{"compound": "Si(110) with a monolayer of H (one on each outermost Si atom)", "system": "etch step H2O2(g) → H2O (near the surface, with no covalent bond to it) + O (on the site's own Si and its neighbour Si), with the surface's Si-Si (the named bond) parted (the first reaction of H2O2 near the Si-Si chain bond of (*Si)(*SiH)Si(OH)2; once the site has reacted with 1 H2O), supercell cross-section 1.25 nm²", "method": "r²SCAN+rVV10", "remark": "its k-points omit Γ, so the gap may be too wide", "E_HOMO (slab, before reaction, vs. vacuum) [eV]": -5.18, "energy of the lowest unoccupied state of the initial slab, referenced to vacuum [eV]": -3.14}
{"compound": "hydroxylated monoclinic HfO2(-111), with 2.3 terminal OH and 2.3 bridging OH per nm²", "system": "reaction O-H* + O-SiH3* → (O)2SiH2* + H2 (later ligand exchange; following O-H* + SiH3(NiPr2) → O-SiH3* + HNiPr2; the grafted Si is bonded to two O of the surface), 1.31 nm² cell", "method": "r²SCAN+rVV10", "pre-reaction HOMO level of the slab relative to E_vac [eV]": -6.79, "E_LUMO of the slab vs. vacuum (before the step) [eV]": -2.40, "top of the slab's occupied states referenced to vacuum after the step once any gaseous product has left [eV]": -7.03, "lowest unoccupied eigenvalue of the final-state slab (E_vac = 0, any gas-phase product removed) [eV]": -2.33}
{"compound": "α-quartz SiO2(10-10) with 7.6 vicinal silanols per nm²", "system": "etch step (*O)3SiF + H2O(g) → (*O)2SiF(OH) + *OH (H2O breaking the Si-O back bond), 1.31 nm² cell", "method": "r²SCAN+rVV10", "E_HOMO (slab, before reaction, vs. vacuum) [eV]": -8.35, "energy of the lowest unoccupied state of the initial slab, referenced to vacuum [eV]": -2.05, "outward dipole moment of the cell at the TS relative to the unreacted surface [e Å]": 0.03}
{"compound": "adsorbate-free amorphous InGaZnO4", "system": "reaction Si2Cl6 → SiCl3* + SiCl3* (dissociative adsorption; SiCl3 = trichlorosilyl), slab area 1.16 nm² per cell", "method": "r²SCAN+rVV10", "remark": "one patch of a glass that a learned potential made", "pre-reaction HOMO level of the slab relative to E_vac [eV]": -7.24, "E_LUMO of the slab vs. vacuum (before the step) [eV]": -5.32, "Δμ (outward, per cell), adsorbed products minus pre-step surface [e Å]": 0.32}
{"compound": "(110)-oriented GaP surface, otherwise free of adsorbates", "system": "reaction AsH3(g) + CH3* → AsH2* + CH4(g) (exchange with a surface group; the molecule's H atom bonds to the surface group's C atom, and the rest of the molecule stays on the surface) at a surface Ga atom, an adjacent P capped with H, A_cell = 1.25 nm²", "method": "r²SCAN+rVV10", "remark": "its k-points omit Γ, so the gap may be too wide", "pre-reaction HOMO level of the slab relative to E_vac [eV]": -5.62, "E_LUMO of the slab vs. vacuum (before the step) [eV]": -3.71, "top of the slab's occupied states referenced to vacuum after the step once any gaseous product has left [eV]": -5.74}
{"compound": "Al0.5Ga0.5N(0001) that is otherwise H-covered", "system": "reaction NH3(g) + CH3* → NH2* + CH4(g) (exchange with a surface group; the molecule's H atom bonds to the surface group's C atom, and the rest of the molecule stays on the surface) at a surface Ga atom, H on three top atoms in four, a neighbouring Ga bears H, 1.02 nm² cell", "method": "r²SCAN+rVV10", "remark": "its k-points omit Γ, so the gap may be too wide; one random arrangement of the alloy", "pre-reaction HOMO level of the slab relative to E_vac [eV]": -7.53, "E_LUMO of the slab vs. vacuum (before the step) [eV]": -3.95, "top of the slab's occupied states referenced to vacuum after the step once any gaseous product has left [eV]": -7.18, "lowest unoccupied eigenvalue of the final-state slab (E_vac = 0, any gas-phase product removed) [eV]": -3.55}
{"compound": "dimerized Si0.5Ge0.5(100)-(2×1) with all dimer atoms singly capped by hydrogen", "system": "etch step (*Ge)(*Si)Ge(OH)2 + H2O(g) → (*Si)Ge(OH)3 + *GeH (H2O breaking the Ge-Ge back bond; once the site has reacted with 1 H2O), reacting Ge with initial Ge–O 1.79, 1.80 Å, Ge–Si 2.40 Å and Ge–Ge 2.44 Å, 2.44 Å bond cleaved, 1.22 nm² supercell", "method": "r²SCAN+rVV10", "remark": "its k-points omit Γ, so the gap may be too wide; one random arrangement of the alloy", "E_HOMO (slab, before reaction, vs. vacuum) [eV]": -5.07, "energy of the lowest unoccupied state of the initial slab, referenced to vacuum [eV]": -3.37}
{"compound": "4H-SiC(000-1), with one H on each top C atom", "system": "etch step F2(g) → F (on a further H) + F (on the site's neighbour Si), with the surface's C-Si and C-H parted, which frees HF (the first reaction of F2 near the C-Si back bond of (*Si)3CH), 0.98 nm² cell", "method": "r²SCAN+rVV10", "remark": "on the hexagonally stacked one of this polytype's two terraces", "E_HOMO (slab, before reaction, vs. vacuum) [eV]": -4.08, "energy of the lowest unoccupied state of the initial slab, referenced to vacuum [eV]": -1.15}
{"compound": "Ge(111), with one F on each top Ge atom", "system": "etch step (*Ge)3GeF + H(g) → (*Ge)2GeHF + *Ge• (H• breaking the Ge-Ge back bond), 1.25 nm² cell", "method": "r²SCAN+rVV10", "remark": "a structure isn't fully relaxed; its k-points omit Γ, so the gap may be too wide", "E_HOMO (slab, before reaction, vs. vacuum) [eV]": -7.42, "energy of the lowest unoccupied state of the initial slab, referenced to vacuum [eV]": -6.05}
{"compound": "(10-10) surface of AlN with one NH2 group on each outermost aluminum atom and one hydrogen atom on each outermost nitrogen atom", "system": "reaction N-H* + Ti(NMe2)4 → N-Ti(NMe2)3* + HNMe2 (first ligand exchange), slab area 0.93 nm² per cell", "method": "r²SCAN+rVV10", "pre-reaction HOMO level of the slab relative to E_vac [eV]": -5.28, "E_LUMO of the slab vs. vacuum (before the step) [eV]": -1.14}
{"compound": "β-Si3N4(10-10) with a mixed termination of 4.5 NH2 nm⁻² and 4.5 NH nm⁻²", "system": "etch step (*N)3Si(NH2) + HF(g) + NH3(g) → (*N)2SiF(NH2) + *NH + NH3(g) (HF breaking the Si-N back bond, with NH3 as the proton's relay), supercell cross-section 1.32 nm²", "method": "r²SCAN+rVV10", "E_HOMO (slab, before reaction, vs. vacuum) [eV]": -4.84, "energy of the lowest unoccupied state of the initial slab, referenced to vacuum [eV]": -0.72, "position of the slab's highest occupied electronic level after the step and loss of any gaseous product (vacuum level set to zero) [eV]": -5.01, "lowest unoccupied orbital energy ε_LUMO of the slab relative to E_vac (post-step, any volatile product removed) [eV]": -0.78}